Simulation summary

Calculations on a substitutional Si impurity at the Sb site (next to 3 Ag) in hexagonal Ba₂AgAuSb₂ (No. 187) (1 in every 8 substituted) with MVS yield a density of states within about 0.4 eV of the Fermi level of 0.205 states/eV per atom.
Calculations on Zn substituting for Pd in CaMgPd2Si2 (P-3m1) (1 in 18) with optB86b-vdW yield a density of states within about 0.4 eV of the Fermi level of 0.418 states/eV per atom.
Calculations on a substitutional W impurity at the Ti site in tetragonal ZrTi₂Mo (No. 123) (1 in every 16 substituted) with mBEEF yield a density of states within about 0.4 eV of the Fermi level of 1.316 states/eV per atom.
With HSE03, we obtain for Sc4Sn2N (I4/mmm) a density of states within about 0.4 eV of the Fermi level of 0.606 states/eV per atom.
With DFT-PBEsol, we obtain for tetragonal Ba₂MnPt₃Sn₄ (No. 115) a density of states within about 0.4 eV of the Fermi level of 0.568 states/eV per atom, a spin polarisation near the Fermi level of -5.44 % and a largest spin moment on one atom of 3.649 μB.
Calculations on the neutral Pd vacancy (next to 12 Pd) in orthorhombic Pd₅Si (No. 63) (36-atom supercell) with TM yield a density of states within about 0.4 eV of the Fermi level of 0.698 states/eV per atom.
Calculations on neutral B in an interstitial position in hexagonal BaPtCu (No. 187) (24-atom supercell) with rMS-RPBEl yield a density of states within about 0.4 eV of the Fermi level of 0.411 states/eV per atom.
Calculations on Pt substituting for Pd (12-fold site) in Pd5Al2 (C2/c) (1 in 20) with hybrid DFT (HSE06) yield a density of states within about 0.4 eV of the Fermi level of 0.259 states/eV per atom.
Calculations on cubic LaCo₂ (No. 227) with hybrid DFT (HSE06) yield a density of states within about 0.4 eV of the Fermi level of 0.482 states/eV per atom, a spin polarisation near the Fermi level of -26.24 % and a largest spin moment on one atom of 1.241 μB.
With r2SCAN+rVV10, we obtain for monoclinic Zr₄GaGe₇ (No. 5) a density of states within about 0.4 eV of the Fermi level of 0.222 states/eV per atom.
With AM05, we obtain for FeCoAs4 (P2/m) (remark: doubtful: the average over energy may be far from the value at the Fermi level itself, and can even change the other way) a density of states within about 0.4 eV of the Fermi level of 0.391 states/eV per atom.
Calculations on Sb substituting for Sn in Pd5SnP (P4/mmm) (1 in 4) with DFT (LDA) yield a density of states within about 0.4 eV of the Fermi level of 0.439 states/eV per atom.
With DFT-PBEsol, we obtain for tetragonal Cs₂MgCdBi₂ (No. 115) a density of states within about 0.4 eV of the Fermi level of 0.096 states/eV per atom.
With DFT-PBEsol, we obtain for Y substituting for Au in A15 V3Au (Pm-3n) (1 in 8) a density of states within about 0.4 eV of the Fermi level of 1.362 states/eV per atom.
With HISS, we obtain for a substitutional Ge impurity at the Sb site in orthorhombic Ca₃InNSb₂ (No. 71) (1 in every 10 substituted) a density of states within about 0.4 eV of the Fermi level of 0.205 states/eV per atom.
With DFT (r2SCAN), we obtain for a substitutional Al impurity at the Pt site in rhombohedral Ca₂Pt₃Sn (No. 166) (1 in every 12 substituted) a density of states within about 0.4 eV of the Fermi level of 0.435 states/eV per atom.
Calculations on a substitutional In impurity at the Sc site (6-fold site) in rhombohedral Sc₈C₃NS₃ (No. 166) (1 in every 16 substituted) with DFT-PBEsol yield a density of states within about 0.4 eV of the Fermi level of 0.350 states/eV per atom.
Calculations on the neutral Ba vacancy in tetragonal Ba₂Au₃Sn₄As (No. 115) (30-atom supercell) with HSE03 yield a density of states within about 0.4 eV of the Fermi level of 0.403 states/eV per atom.
Calculations on a substitutional Fe impurity at the Co site (site 2 of 2) in tetragonal Co₂Pt₄AuCu (No. 99) (doped with 12.5% iron) with DFT-PBEsol yield a density of states within about 0.4 eV of the Fermi level of 0.954 states/eV per atom, a spin polarisation near the Fermi level of -34.53 %, a net spin moment of the cell of 20.85 μB and a largest spin moment on one atom of 3.050 μB.
With HSEsol, we obtain for Ba substituting for Sr (4-fold site) in Sr9CaSi6 (C2/m) (1 in 18) a density of states within about 0.4 eV of the Fermi level of 0.318 states/eV per atom.
Calculations on trigonal Hf₃CrAl₃Ge₂ (No. 157) with DFT-PBEsol yield a density of states within about 0.4 eV of the Fermi level of 0.522 states/eV per atom.
With hybrid DFT (HSE06), we obtain for a substitutional Ba impurity at the Ca site in tetragonal CaLaPd₅P₂ (No. 123) (1 in every 4 substituted) a density of states within about 0.4 eV of the Fermi level of 0.190 states/eV per atom.
Calculations on In4Sn5 (I4/mmm) with BEEF-vdW (remark: doubtful) yield a density of states within about 0.4 eV of the Fermi level of 0.466 states/eV per atom.
With rMS-RPBEl, we obtain for monoclinic ordered Mg₁.₇₅Cd₀.₂₅Rh (No. 5) (pair in the middle configuration) a density of states within about 0.4 eV of the Fermi level of 0.404 states/eV per atom.
Calculations on ScTe (P63/mmc) with DFT-PBEsol yield a density of states within about 0.4 eV of the Fermi level of 0.606 states/eV per atom.
Calculations on a substitutional S impurity at the Se site in 2H-NbSe₂ (1 in every 16 substituted) with DFT (LDA) (remark: doubtful: the cells may differ in a second way, such as a distortion that only some of them made, so their differences needn't come from the stated change) yield a density of states within about 0.4 eV of the Fermi level of 0.707 states/eV per atom.
Calculations on monoclinic Hf₂Ta₃Nb₃C₈ (No. 12) with GAM yield a density of states within about 0.4 eV of the Fermi level of 0.327 states/eV per atom.
Calculations on CaLa2Ag6 (P6/mmm) with vdW-DF2 yield a density of states within about 0.4 eV of the Fermi level of 0.712 states/eV per atom.
With vdW-DF3-opt1, we obtain for a substitutional Ge impurity at the Sb site in hexagonal Hf₃Ti₇Ga₃Sb₃ (No. 189) (1 in every 6 substituted) a density of states within about 0.4 eV of the Fermi level of 0.751 states/eV per atom.
Calculations on Hf4C2SiGe (P-6m2) with DFT-PBEsol yield a density of states within about 0.4 eV of the Fermi level of 0.340 states/eV per atom.
Calculations on Pd5Se4 (P21/c) with DFT-PBEsol yield a density of states within about 0.4 eV of the Fermi level of 0.433 states/eV per atom, a shear modulus (Hill average) of 28.94 GPa, a Young's modulus (Hill average) of 80.44 GPa, a Poisson's ratio (Hill average) of 0.390, a longitudinal speed of sound in a polycrystal of 4.321 km/s and a transverse speed of sound in a polycrystal of 1.837 km/s.
Calculations on orthorhombic PtAl₃ (No. 62) with HSE12s (remark: doubtful) yield a density of states within about 0.4 eV of the Fermi level of 0.205 states/eV per atom.